Calculated properties

Within LDA, Mg2SiGe2 [R3m] is found to have a density of states within about 0.2 eV of the Fermi level of 0.354 states/eV per atom.

Ta2IrO6 [P-3m1] was studied in PBEsol+U, where its density of states within about 0.2 eV of the Fermi level equals 0.503 states/eV per atom.

Within PBEsol, Ba2HgS3 [Pnma] is found to have an electron effective mass of 0.28 m_e.

Within HSE06+D3, alpha-CF4 (remark: doubtful) is found to have a hole mass (harmonic mean over directions) of 9.056 m_e.

Hf5Al4 [P63/mcm] was studied in PBEsol, where its volume equals 18.7 Å³/atom.

Within r2SCAN-L, Bi4STe5 [Cm] (+0.75% shear strain between [010] and [001]) is found to have a calculated smallest direct gap of 0.701 eV.

RbLi2CrO4 [I-42m] (antiferromagnetic order between adjacent (101) planes) was studied in PBEsol, where its largest spin moment on one atom equals 0.732 μB and its energy relative to the ferromagnetic start equals 1.82 meV per Cr atom.

Within r²SCAN, Co2C [Pnnm] is found to have a density of states within about 0.2 eV of the Fermi level of 0.899 states/eV per atom.